Calculated properties

Q: What does r2SCAN+D3(BJ) give for NbSeSH [R3m] (2 + 2 superlattice)?
A: The volumetric mass density is 5.367 g/cc, the average nearest-neighbour interatomic distance is 2.262 Å, the a-axis lattice constant is 3.370 Å, the lattice parameter c is 38.68 Å, the average nearest-neighbor distance around S (CN = 6) is 2.531 Å and the average nearest-neighbor distance around Se (CN = 6) is 2.627 Å.

In the lab, LaC2 (I4/mmm) shows a density of 5.35 g/cm³ (293 K) and a = 3.92, c = 6.56 Å (CaC2 type, tetragonal).
Q: What does DFT (PBEsol) give for tetragonal LaC2?
A: The volumetric mass density is 5.476 g/cc, the average nearest-neighbour interatomic distance is 1.736 Å, the a-axis lattice constant is 3.890 Å, the lattice parameter c is 6.529 Å and the average nearest-neighbor distance around La (CN = 10) is 2.784 Å.

Task: estimate the DFT (PBEsol) result for NbNi2 [Fd-3m, #227].
Answer: volumetric mass density 9.283 g/cc, average nearest-neighbour interatomic distance 2.506 Å, a-axis lattice constant 6.701 Å and average nearest-neighbor distance around Ni (CN = 6) 2.369 Å

Q: What does DFT (PBEsol) give for GdLuO3 [P-3m1, #164] (periodic 2/2 multilayer)?
A: The volumetric mass density is 9.550 g/cc, the average nearest-neighbour interatomic distance is 2.255 Å, the a-axis lattice constant is 3.636 Å, the lattice parameter c is 11.55 Å, the average nearest-neighbor distance around Gd (CN = 7) is 2.377 Å and the average nearest-neighbor distance around Lu (CN = 7) is 2.333 Å.

Q: What does r2SCAN meta-GGA give for TiSiO4 [I41md, #109]?
A: The volumetric mass density is 4.254 g/cc, the average nearest-neighbour interatomic distance is 1.788 Å, the a-axis lattice constant is 6.183 Å, the lattice parameter c is 5.715 Å and the average nearest-neighbor distance around Ti (CN = 6) is 1.943 Å.

Task: estimate the DFT (PBEsol) result for Cr6CuPt [Pm-3, #200] (periodic 1/1 multilayer).
Answer: volumetric mass density 10.04 g/cc, average nearest-neighbour interatomic distance 2.236 Å, a-axis lattice constant 4.552 Å, average nearest-neighbor distance around Pt (CN = 12) 2.578 Å and average nearest-neighbor distance around Cu (CN = 12) 2.514 Å

Q: What does HSE06 hybrid DFT give for Th2SnPbS6 [P-1] (2 + 2 superlattice)?
A: The volumetric mass density is 6.410 g/cc, the average nearest-neighbour interatomic distance is 2.748 Å, the a-axis lattice constant is 7.992 Å, the cell parameter along the b axis is 8.099 Å, the lattice parameter c is 8.556 Å and the average nearest-neighbor distance around Sn (CN = 6) is 2.950 Å.

Q: What does HSE06 hybrid DFT give for Rb2Al2BiAsH2 [Pm, #6] (periodic 1/1 multilayer)?
A: The volumetric mass density is 4.050 g/cc, the average nearest-neighbour interatomic distance is 2.169 Å, the a-axis lattice constant is 7.001 Å, the cell parameter along the b axis is 4.280 Å, the lattice parameter c is 7.451 Å and the angle β between the conventional lattice vectors a and c is 110.2 deg.

Task: estimate the r2SCAN meta-GGA result for ZrScCu4Ag6 [Pmn21] (2 + 2 superlattice).
Answer: volumetric mass density 8.870 g/cc, average nearest-neighbour interatomic distance 2.673 Å, a-axis lattice constant 5.044 Å, cell parameter along the b axis 10.73 Å, lattice parameter c 7.176 Å and average nearest-neighbor distance around Sc (CN = 16) 3.069 Å

Task: estimate the r2SCAN meta-GGA result for BaLiAgGa [P2/m, #10] (periodic 1/1 multilayer).
Answer: volumetric mass density 5.062 g/cc, average nearest-neighbour interatomic distance 2.819 Å, a-axis lattice constant 6.282 Å, cell parameter along the b axis 4.571 Å, lattice parameter c 7.943 Å and angle β between the conventional lattice vectors a and c 112.2 deg

Q: What does DFT (PBEsol) give for IrCo4 [I4/m, #87]?
A: The volumetric mass density is 12.89 g/cc, the average nearest-neighbour interatomic distance is 2.462 Å, the a-axis lattice constant is 5.590 Å, the lattice parameter c is 3.527 Å and the average nearest-neighbor distance around Co (CN = 12) is 2.496 Å.

Q: What does r2SCAN meta-GGA give for TaRuGe [Pnma]?
A: The volumetric mass density is 12.82 g/cc, the average nearest-neighbour interatomic distance is 2.540 Å, the a-axis lattice constant is 6.306 Å, the cell parameter along the b axis is 3.958 Å, the lattice parameter c is 7.363 Å and the average nearest-neighbor distance around Ta (CN = 16) is 3.026 Å.

Task: estimate the r2SCAN meta-GGA result for ScGaGeTe [P21/m, #11] (periodic 2/2 multilayer).
Answer: volumetric mass density 5.244 g/cc, average nearest-neighbour interatomic distance 2.628 Å, a-axis lattice constant 8.692 Å, cell parameter along the b axis 4.075 Å, lattice parameter c 11.26 Å and angle β between the conventional lattice vectors a and c 91.31 deg

Q: What does r2SCAN meta-GGA give for Pb3SeSI2 [P2/m] (2 + 2 superlattice)?
A: The volumetric mass density is 6.384 g/cc, the average nearest-neighbour interatomic distance is 2.968 Å, the a-axis lattice constant is 8.385 Å, the cell parameter along the b axis is 4.350 Å, the lattice parameter c is 14.27 Å and the angle β between the conventional lattice vectors a and c is 99.54 deg.

Task: estimate the r2SCAN meta-GGA result for BaSrNi2S6 [P-6m2, #187] (periodic 1/1 multilayer).
Answer: volumetric mass density 4.225 g/cc, average nearest-neighbour interatomic distance 2.473 Å, a-axis lattice constant 6.507 Å, lattice parameter c 5.730 Å, average nearest-neighbor distance around Ba (CN = 12) 3.373 Å and average nearest-neighbor distance around Sr (CN = 12) 3.369 Å

Task: estimate the r2SCAN meta-GGA result for Ni6SnSb [Fm-3m, #225] (periodic 1/1 multilayer).
Answer: volumetric mass density 9.792 g/cc, average nearest-neighbour interatomic distance 2.609 Å, a-axis lattice constant 7.380 Å, average nearest-neighbor distance around Sn (CN = 12) 2.609 Å and average nearest-neighbor distance around Sb (CN = 12) 2.609 Å